Calculated properties

tetragonal HfO<sub>2</sub>:Sc,P (P42/nmc, 6.25% Sc and 6.25% P relative to all cations), fully relaxed, single Hf<sub>28</sub>Sc<sub>2</sub>P<sub>2</sub>O<sub>64</sub> SQS / DFT (PBEsol) (remark: not checked against measurements; the tetragonal cell is distorted, and is tetragonal only on average) / smallest pseudocubic lattice constant: 5.044 Å / intermediate pseudocubic lattice parameter: 5.068 Å / max(a<sub>pc</sub>, b<sub>pc</sub>, c<sub>pc</sub>): 5.159 Å
Si-N cleavage by F⁻(aq) + NH<sub>4</sub>⁺(aq) in Si(NHSiH<sub>3</sub>)(NH<sub>2</sub>)<sub>2</sub>-NHSiH<sub>3</sub> (SiN cluster model), associative reaction path, 1 M etchant as a preformed complex, 3 added explicit waters / PBE0-D3(BJ)/SMD//B3LYP-D4 (remark: this method missed its lab check; probably overstates the barrier, as another protonated group would leave first; ωB97M-V's Si-N barriers are far below those from measured etch rates) / activation free energy at 25 °C (largest rise from the reactants or any earlier minimum, on or off the pathway): 49.1 kJ mol⁻¹ / log₁₀(k<sub>TST</sub>/s⁻¹) per bond (25 °C, [preassociated etchant] = 1 M): 4.2
CaO (space group Fm-3m), in tension along [110], other stresses relaxed / HSE06 on r²SCAN geometries (remark: the same calculation in r2SCAN missed its lab check; in r2SCAN an instability sets in before the peak) / tensile σ<sub>ideal</sub> (estimated at r2SCAN ε<sub>peak</sub>): 24.2 GPa
ordered Hf<sub>0.5</sub>Zr<sub>0.5</sub>O<sub>2</sub> (space group Pc, no. 7), Sb replacing Hf, net magnetization 1 μB (q = -2), 0 μB (q = -3), metastable geometry for q = -3 / HSE06 hybrid DFT (remark: one charge is never the lowest (negative U); the same atoms are lower as another defect; such energies were too low in their lab check) / vertical electron photoionization energy of the defect in charge state -3: 1.86 eV
C_O near the a-SiO<sub>2</sub>/a-InGaZnO<sub>4</sub> interface, 1.7 Å into the a-InGaZnO<sub>4</sub> from interface 1 / HISS (remark: one site in one model; one charge is only metastable; the glass itself may hold the carrier; includes a wider rearrangement of the stack; the same calculation in HSE06 missed its lab check) / +1/0 CTL referenced to the VBM of amorphous InGaZnO<sub>4</sub>: 3.71 eV
one Si atom on free-standing monolayer H-phase WSe<sub>2</sub> with the closest cross-face pair of Se vacancies / rev-vdW-DF2 on r²SCAN+rVV10 geometries (remark: barely checked against measurements) / adsorption energy at the most favorable site (isolated-atom reference, positive if exothermic): 4.04 eV / ΔE<sub>trap</sub> at the deepest site (relative to a pristine-sheet adatom, negative if trapped): -2.79 eV
α-quartz SiO2(10-10) with 7.6 vicinal silanols per nm², ordered monolayer of the silanetriol C6H8O3Si (O-H* + R-Si(OH)3 → O-Si(OH)2R* + H2O, R = phenyl), coverage 3.82 molecules nm⁻², 2 per surface cell / rev-vdW-DF2 (remark: this kind of calculation missed its lab check; such tilts were far too large; the silanes aren't cross-linked) / average cant angle of the tails, measured from the surface normal: 24 °
gas-phase reaction TaCl<sub>5</sub> + HBr → TaBrCl<sub>4</sub> + HCl / transition-state theory with Eckart tunneling on r²SCAN-D4//ωB97X-D3(BJ) (remark: the same calculation in ωB97M-V missed its lab check on rates) / log₁₀[k<sub>∞</sub>(100 °C)/(cm³ molec⁻¹ s⁻¹)]: -14.4 / log₁₀[k<sub>∞</sub>(200 °C)/(cm³ molec⁻¹ s⁻¹)]: -14.1 / log₁₀[k<sub>∞</sub>(300 °C)/(cm³ molec⁻¹ s⁻¹)]: -13.9 / log₁₀[k<sub>∞</sub>(400 °C)/(cm³ molec⁻¹ s⁻¹)]: -13.7
cubic Al (space group Fm-3m, no. 225), I at a vacancy trap site, relative to the vacancy-free host, I adjacent to 12 Al, HI as I source and H<sub>2</sub> as by-product / r2SCAN meta-GGA (remark: not checked against measurements) / E<sub>sol</sub> (no ZPE): 3.36 eV / solution energy E<sub>sol</sub> including zero-point energy: 3.37 eV
cubic BN, Cr replacing B, charge -1, spin 2, about Cs symmetry, nucleus: N with 3 B at 1.50 to 1.51 Å and 1 Cr at 1.84 Å, 1.84 Å from the atom with the most spin / HSE06 hybrid DFT / integrated p spin density inside the atomic PAW sphere: -0.024 electrons
amorphous InGaZnO<sub>4</sub> generated with a cooling rate of 270 K/ps, Zn atom (bonded to 4 O; 2.43 Å from the defect) at interstitial H (charge -1; as a hydroxyl; nearest metals Zn at 2.3 Å, Zn at 2.4 Å, In at 3.0 Å, Ga at 3.0 Å and In at 3.0 Å) / r2SCAN meta-GGA (remark: such values missed their lab check; a learned potential made the glass; metals trap two of the electrons, and in HSE06 such forms are almost never as stable as charge +1) / zinc-67 quadrupolar coupling C_Q: -30.4 MHz / electric field gradient asymmetry parameter: 0.48
cubic HfC (space group Fm-3m, no. 225), Si in solid solution, chemical-potential range limited by precipitation of the pure elements or by vacancies forming spontaneously, without other compounds as competing phases / optB86b-vdW on r²SCAN geometries (remark: the same calculation in r2SCAN missed its lab check) / activation energy for C-vacancy-mediated diffusion at equilibrium under Hf-rich conditions, referenced to the most stable site: 2.97 eV / equilibrium activation energy Q for diffusion via C vacancies in the C-rich limit, measured from its lowest-energy site: 4.39 eV